Simulation summary

Crystal  Functional  Energy relative to the initial configuration [eV]
Si: silicon with 1 As added and 2 Si removed, structure 9cf635  Ours   (PBEsol)  -0.69